Simulation summary

## CaTaNO2 (P4/mmm)
PBEsol results
bulk modulus B_0: 213 GPa

## BrI (Cmcm), ε_biax = -3% in the (001) plane
HSE06+D3 results
m_e*: 0.78 m_e